First-principles data

r²SCAN predicts that the (0001) surface of hexagonal MgBeBN in P6<sub>3</sub>/mmc, #194 has an electron work function of 2.70 eV. GGA-PBEsol predicts that orthorhombic ZrSnO<sub>4</sub> in Cmmm, #65 has a density ρ of 6.07 g/cm^3 and a decomposition energy (negative if stable) of 46 meV atom⁻¹.